Calculated properties

formula  system  functional  mean B–O distance (defect B to 2 O neighbours) [angstrom]  total magnetic moment (spin contribution) [μB]
B1 MgO  vacancy–boron defect pair (V_{O}–B_{Mg}), charge +1, Cs symmetry  r²SCAN  1.426  0